{"compound": "BiTeCl", "space_group": "P6₃mc, hexagonal", "system": "T/K = 600", "method": "r2SCAN+rVV10", "lattice thermal conductivity along the a axis [W m⁻¹ K⁻¹]": 1.6, "lattice thermal conductivity along the b axis [W m⁻¹ K⁻¹]": 1.6, "κph ∥ c [W m⁻¹ K⁻¹]": 0.40}